{"formula": "CuHg2GaTe2S2", "sg": "P1", "xc": "r²SCAN+D3(BJ)-ATM", "energy of mixing from CuHg2GaTe4 and CuHg2GaS4 in the I-4 structure [meV/atom]": 21.68}